According to PBEsol ΔSCF on r2SCAN+rVV10 geometries, a surface Ga atom (bonded to 3 O, and to F of the adsorbate; 1.2 Å below the adsorbate-free surface's top heavy atom) beside reacted HF (split into F (on Ga) and H (on O)) on a-InGaZnO4 with OH coverage of 6.9 nm⁻² (coverage 0.86 per nm²) (remark: its lab check passed, but had no case like this; one small patch, and a learned potential made the glass; the surface is metastable, as it has a lower form; other products may be lower) has a Ga 2p3/2 CLS relative to the substrate component of 0.63 eV.